First-principles data

harmonic transition-state theory on r2SCAN+rVV10//rev-vdW-DF2 run on reaction Ir(C2H4)2(acac)* → Ir(C2H4)2* + acac* on Ir(211) precovered with 6.6 CH3 per nm², 1.82 nm² cell, acac: acetylacetonate (remark: the same calculation in rev-vdW-DF2 missed its lab check on clean surfaces' barriers; the barrier may be far too high, as the path may not begin at the reactant's lowest pose; any barrier to entering the layer is left out; DFT didn't follow the whole path; may be too fast, as any rise to the separated fragments isn't counted) finished: log₁₀ of the reaction probability per gas-surface collision at 300 °C, without blocking by the layer = -4.2
r2SCAN meta-GGA run on Ni3Si (space group Pm-3m, cubic), substitutional Os impurity at the Si site (remark: not checked against measurements) finished: dissolution energy of Os with elemental bulk Os and Si as reference states = 3.14 eV
LDA on rescaled PBEsol geometries run on Co (space group Fm-3m), (132) surface, unreconstructed, vicinal to (111) (remark: not checked against measurements) finished: γ_surf = 3.23 J/m2 [measured: Co (Fm-3m): mean surface energy = 2.282 J/m² (high temperature, near melting point)]
HSE06 hybrid DFT run on zincblende AsGa, As–O complex (As_Ga–O_As), charge 0, spin 1/2, about C3v symmetry, nucleus: Ga with 4 As at 2.45 to 2.46 Å, 11.96 Å from the atom with the most spin, mean of 3 alike (remark: this charge is never the stable one; the cell is far too small for this state) finished: spin-up minus spin-down electron count in the atom's Voronoi cell = 0.006 electrons, integrated s spin density inside the atomic PAW sphere = 0.004 electrons, p-orbital spin population in the atom's PAW sphere = 0.002 electrons
HSE06 on r2SCAN+rVV10 geometries run on Pca2₁ HfO2 with 3.12% Sr on cation sites, compensated by vacancies on 1.56% of O sites, Hf31SrO63 SQS (one configuration), (001) film strained biaxially by +2%, collective polarization reversal with role reversal of polar and spacer layers (remark: not checked against measurements; the path passes a structure below both polar states; may be too low, as this method's own top may lie elsewhere) finished: barrier height for polarization switching = 14.1 meV per formula unit
optB88-vdW//rev-vdW-DF2 run on step in which adsorbed AlH3 and adsorbed NiCl2 react to give adsorbed AlH3Cl and adsorbed NiCl on Al-terminated NiAl(100) (remark: the same calculation in rev-vdW-DF2 missed its lab check) finished: transition-state energy relative to the separately adsorbed reactants = 0.48 eV
r2SCAN+rVV10 run on (10-10) face of α-quartz SiO2 carrying 7.6 vicinal silanol groups per nm², etch step (*O)2Si(OH)2 + H2O(g) → (*O)Si(OH)3 + *OH (H2O breaking the Si-O back bond; once the site has reacted with 1 H2O), simulation box with 1.31 nm² in-plane area finished: barrier ZPE correction (referenced to the adsorbed initial state) = -0.07 eV, zero-point vibrational energy (ZPVE) contribution to the transition state energy relative to isolated reactants = 0.05 eV, zero-point contribution to the adsorption energy of the reactant = 0.12 eV, ZPE correction to the reaction energy (separated reactants → product) = 0.09 eV
optB88-vdW//rev-vdW-DF2 run on SiO adsorbed on Si-terminated Mo3Si(110) precovered with 11.8 O per nm², 1.35 nm² cell (remark: the same calculation in rev-vdW-DF2 missed its lab check on clean surfaces; the surface itself rearranges; the layer rearranges into a higher form than its reference, and a lower one may exist; the layer has a lower arrangement that the search missed) finished: adsorption energy (negative values indicate binding) = -2.18 eV, change in adsorbate binding energy from the clean surface (positive = weakened, negative = strengthened) = 0.34 eV
r2SCAN with a full core hole run on amorphous In-Zn oxide (In:Zn = 1:2), O atom (neighbours Zn at 1.92 Å (which has 4 O), Zn at 2.13 Å (5 O), In at 2.19 Å (6 O), In at 2.24 Å (5 O)), defect-free, quenched sample 4, 1 eV broadening, energy scale calibrated to ZnO's measured peak (remark: not checked against measurements; a learned potential made the glass) finished: O K-edge absorption cross section at the 1st of 4 peaks = 1.01 Mb, O K-edge absorption cross section at the 2nd of 4 peaks = 0.57 Mb, peak absorption cross section σ_peak at the oxygen K edge (3rd peak out of 4) = 0.64 Mb, peak absorption cross section σ_peak at the oxygen K edge (4th peak out of 4) = 0.40 Mb
ωB97M-V/SMD//B3LYP-D4 run on the aqueous cleavage of the Ge-Ge bond of GeH2(OH)-GeH3 (a cluster model of germanium) by NH2O⁻, 3 further explicit waters, etchant at 1 mol/L, associative path (remark: this method missed its lab check; ωB97M-V's barriers for Ge and SiGe are far above those from measured etch rates) finished: ΔE‡_elec(gas) contribution to ΔG‡ (25 °C) = -36.8 kJ/mol, continuum solvation contribution to ΔG‡ at 25 °C = 68.1 kJ/mol, zero-point correction to the Gibbs free energy barrier at 25 °C = -5.1 kJ/mol, ΔH_therm contribution to ΔG‡(25 °C) = 1.1 kJ/mol, ΔG‡ − ΔH‡ at 25 °C (entropic term, −TΔS‡) = 48.5 kJ/mol
r2SCAN ΔSCF on r2SCAN+rVV10 geometries run on TiO2(101) (anatase, clean surface), surface Ti atom (bonded to 5 O, and to N of the adsorbate; 0.7 Å below the adsorbate-free surface's top heavy atom; one of 2 alike) beside intact adsorbed SiH(NMe2)3, adsorbate coverage of 0.86 per nm² (remark: its lab check passed, but had no case like this; at best metastable, as a reacted form is lower; less sure, as electrons probably drifted into a level that the hole pulls down; less sure for a transition metal in a compound) finished: Ti 2p3/2 CLS relative to the substrate component = -0.10 eV, final-state (screening) contribution to the Ti 2p3/2 binding energy shift from the substrate line = 0.02 eV
transition-state theory on RPBE with r2SCAN+rVV10's prefactor run on rhodium adatom on molybdenum (211) (remark: the same calculation in r2SCAN+rVV10 missed its lab check on barriers) finished: single-path hopping rate in the most favorable direction at 25 °C = 550000 s⁻¹, single-path hopping rate in the most favorable direction at 100 °C = 1.1e+07 s⁻¹, single-path hopping rate in the most favorable direction at 250 °C = 3.6e+08 s⁻¹, single-path hopping rate in the most favorable direction at 400 °C = 2.5e+09 s⁻¹
rev-vdW-DF2 on r2SCAN+rVV10 geometries run on WO3 in the amorphous state, one Ar atom, lowest-energy site in one cell, centered 3.17 Å from the nearest atom of the pristine glass, shortest contact Ar–O 3.24 Å (remark: not checked against measurements; a learned potential made the glass; its cells are open ones, with large voids) finished: dissolution energy (referenced to the free gas, negative if favorable) = -0.23 eV
rev-vdW-DF2 run on Co(CO)3(ads) → Co(CO)2(ads) + CO(ads) on CoSi2(111) (Si termination, Co precoverage 2.7 nm⁻²), slab area 1.12 × 10⁻¹⁴ cm² per cell finished: cobalt-carbon distance in the activated complex (bond being broken) = 2.11 Å, magnitude of the imaginary frequency at the transition state in the rigid-slab approximation = 139 1/cm, q_ads(TS), net Bader charge = -0.46 e, ZPVE correction to the forward barrier height = 0.01 eV
optB88-vdW on rev-vdW-DF2 geometries run on bare (100) surface of ZrN, ordered monolayer of the phosphonic acid C6H7O3P (R-PO(OH)2 → RPO3H* + ½ H2, R = phenyl), grafting density 3.82 molecules/nm², 2 per simulation cell (remark: this kind of calculation missed its lab check; such changes were mostly too negative; noisy by about 0.05 eV) finished: work function shift relative to the uncoated surface = 0.03 eV
HSE06 hybrid DFT run on 4H-SiC (space group P63mc), Al on Si's site next to Si on C's site, 4H polytype, charge 0, spin 1/2, on the quasi-cubic site of C and the quasi-cubic site of Si, about C3v symmetry, nucleus: Si with 3 Si at 2.16 to 2.17 Å and 1 Al at 2.36 Å, part of the defect and with the most spin (remark: the isotropic part lacks core polarization) finished: isotropic HFCC of ²⁹Si = -135 MHz, ²⁹Si dipolar hyperfine coupling T (A∥ = a_iso + 2T) = -62.3 MHz
r2SCAN ΔSCF on r2SCAN+rVV10 geometries run on bare Cu(111), Si atom (bonded to 2 H and 2 N, and to 2 Cu of the surface) of intact adsorbed SiH2(NHtBu)2, coverage 0.67 per nm² (remark: not checked against measurements) finished: core-level Si 2p3/2 binding-energy shift (relative to Si bonded to 2 H and 2 N in gaseous SiH2(NHtBu)2, after adding the adsorbate-free surface's work function) = -0.54 eV, initial-state part of the Si 2p3/2 shift (relative to Si bonded to 2 H and 2 N in gaseous SiH2(NHtBu)2, after adding the adsorbate-free surface's work function) = 2.33 eV, final-state (screening) part of the Si 2p3/2 shift (relative to Si bonded to 2 H and 2 N in gaseous SiH2(NHtBu)2, after adding the adsorbate-free surface's work function) = -2.87 eV
LAK on r2SCAN geometries run on hexagonal SiC (4H, P6₃mc) containing 7.6×10²⁰ Tl atoms/cm³ in place of 1.56% of the Si atoms, ordered array of neutral impurities on hexagonal (h) sites, 4 nearest-neighbor C, pure host's r2SCAN lattice, local symmetry 3m, spin-orbit coupling neglected (remark: not checked against measurements; another form is close in energy, and other methods may prefer it) finished: CBM shift upon doping, with host-core alignment = 0.058 eV, Bloch character retained by the conduction band edge = 97 %, Tl-projected weight of the conduction-band edge = 0.8 %, exchange splitting of the conduction band minimum (minority minus majority spin) = 0.004 eV
binary-encounter-Bethe (BEB) theory on G0W0 levels//ωB97X-D3(BJ) run on gaseous GeOBr, name: bromooxogermanium (remark: not checked against measurements) finished: σ_ion (total, electron impact, 12 eV) = 0.255 Å², σ_ion (total, electron impact, 15 eV) = 1.61 Å², σ_ion (total, electron impact, 20 eV) = 3.77 Å², σ_ion (total, electron impact, 30 eV) = 6.52 Å², σ_ion (total, electron impact, 50 eV) = 8.62 Å², σ_ion (total, electron impact, 70 eV) = 8.96 Å²
r2SCAN meta-GGA run on amorphous In-Ga-Zn oxide (In:Ga:Zn = 1:3:6), In atom (neighbours O at 2.11, 2.12, 2.21, 2.21, 2.27 and 2.32 Å; nearest metal Ga at 3.02 Å), defect-free, quenched sample 6 (remark: not checked against measurements; a learned potential made the glass) finished: initial-state In 1s core-level binding energy shift relative to the In average in the defect-free film = -0.30 eV
DD-PBE0 on r2SCAN geometries run on an extra La atom in amorphous SiO2 of ordinary density, built by bond switching, charge +3, Fermi level at mid-gap, mean over cells' lowest sites (remark: not checked against measurements; the glass is a bond-switching model) finished: solution energy (atomic La reference) = -5.44 eV
r2SCAN meta-GGA run on a-In-Zn-O (cation ratio In:Zn = 1:5), Zn atom (bonded to 4 O; 3.49 Å from the defect) at interstitial H (charge +1; as a hydroxyl; nearest metals Zn at 2.3 Å, Zn at 2.3 Å, Zn at 2.6 Å, Zn at 2.6 Å and Zn at 2.7 Å) (remark: such values missed their lab check; a learned potential made the glass; the sign means little, as η is near 1) finished: ⁶⁷Zn quadrupole coupling constant (C_Q) = -15.6 MHz, asymmetry parameter η of the electric field gradient tensor = 0.93
RPBE on PBEsol geometries run on Nb (space group Im-3m, cubic), 1/2⟨111⟩ screw dislocation with an Cl interstitial, 1/2⟨111⟩ dislocation, line along ⟨111⟩, one defect every 8.5 Å along the dislocation (remark: the same calculation in r2SCAN missed its lab check in other metals) finished: segregation energy to the dislocation, sign chosen so that positive means attraction = 0.40 eV
PBEsol on rescaled r2SCAN geometries run on NiSi (space group Pnma, orthorhombic), F-O pair (F off-centre on a vacant Si site and O off-centre on a vacant Ni site), MnP type structure, 96-site supercell, 4.47 Å apart, on lattice sites 4.04 Å apart, sharing no host neighbours, F beside 3 Ni, O beside 3 Si (remark: not checked against measurements; may include binding to the vacancies beside the guests; the interaction reaches far, so further shells and periodic images may matter) finished: E_bind (> 0 attractive, < 0 repulsive) = -0.099 eV